- InGaZnO4 with an amorphous structure, O atom (bonded to 4 In; 3.27 Å from the defect) at an O vacancy holding one H (charge +1; as H on metal; the missing O was bonded to 1 In, 1 Ga and 2 Zn; nearest metals Ga at 1.9 Å, In at 2.3 Å, Zn at 2.6 Å, Zn at 3.1 Å and In at 3.6 Å): LAK on r2SCAN geometries (remark: such values missed their lab check; a learned potential made the glass; includes a lasting rearrangement of the glass) ¹⁷O C_Q -2.33 MHz